Computed values

formula; space group; method; formation energy [eV/atom]
As4P3I3; Cm; PBE+D3(BJ); -0.08